Computed values

| Formula | Space group | Case | Theory | Remark | Substitution energy E_sub [eV] |
|---|---|---|---|---|---|
| ZnCu₇ | Fm3̄m | gallium substituting for zinc, 1 in 4 | HSE | doubtful: it includes the strain energy of another functional's geometry | -0.3 |
| CoMn₃Si₄ | R3 | nickel substituting for cobalt, 1 in 4 | r²SCAN | - | 0.0 |
| Al₂In₅N₃As₄ | R3m | zinc substituting for indium (site 5 of 5), 1 in 15 | r²SCAN | - | -0.2 |
| MnPt | P4/mmm | silver substituting for manganese, 1 in 16 | OFR2 | doubtful: it includes the strain energy of another functional's geometry | 1.1 |
| BaSr2Ga2Al3 | P63/mmc | Hg substituting for Ga, 1 in 8 | optB88-vdW | doubtful: it includes the strain energy of another functional's geometry | 0.2 |
| ZrV4Mo | F-43m | Nb substituting for V, 1 in 16 | optB86b-vdW | doubtful: it includes the strain energy of another functional's geometry | 0.3 |
| AgBC4N4 | P-43m | Y substituting for Ag, 1 in 4 | PET-OMat-S+D3(BJ) (machine-learned potential) | - | -4.4 |
| tetragonal PtS | - | tin substituting for platinum, 1 in 16 | PET-OMat-S (machine-learned potential) | - | 0.3 |